Calculated properties

HfGe₇N₈O₄ (Imm2, no. 44); r2SCAN (remark: doubtful); harmonic mean of the directional hole effective masses 0.624 m₀